{"compound": "2H-aluminum nitride", "system": "(S_N + Ga_Al) complex, charge 0, spin 1/2, about Cs symmetry, nucleus: Al with 4 N at 1.89 to 1.92 Å, 2.64 Å from the atom with the most spin, mean of 2 alike", "method": "r²SCAN on HSE06 geometries", "remark": "the isotropic part lacks core polarization", "isotropic ²⁷Al HFCC [MHz]": -4.12, "b(²⁷Al) = (A∥ − A_iso)/2 [MHz]": 5.83}
{"compound": "θ-Al2O3", "space_group": "C2/m", "system": "Ga on Al's site next to N on O's site, charge 0, spin 1/2, on the Al site with 4 O at a mean 1.77 Å and the O site with 3 Al at a mean 1.79 Å, about C1 symmetry, nucleus: Al with 3 O at 1.75 to 1.79 Å and 1 N at 1.82 Å, 1.82 Å from the atom with the most spin", "method": "HSE06", "remark": "the isotropic part lacks core polarization", "isotropic ²⁷Al HFCC [MHz]": -34.0, "b(²⁷Al) = (A∥ − A_iso)/2 [MHz]": -0.82}